{"formula": "bare (100) face of TiN", "case": "surface Ti atom (bonded to 5 N, and to Si of the adsorbate; 0.1 Å below the adsorbate-free surface's top heavy atom) beside reacted SiMeCl3 (split into CH3Cl2Si (on Ti) and Cl (on Ti)), coverage 0.86 per nm²", "xc": "r²SCAN on r²SCAN+rVV10 geometries", "remark": "other products may be lower", "ground-state Bader charge of Ti [e]": 1.80, "Ti Bader charge (core-hole state, incl. hole charge) [e]": 1.42}